We ran DD-RSH-CAM on K_{Be} in bromellite (beryllia) and found that its minimum K–O interatomic distance in charge state -1 is 2.16 Å and its displacement of K from the lattice site in charge state -1 is 0.09 Å.
We ran r2SCAN meta-GGA on K on Al's site in MgAl2O4 spinel [Fd-3m] and found that its minimum K–O interatomic distance in charge state -1 is 2.25 Å and its displacement of K from the lattice site in charge state -1 is 0.12 Å.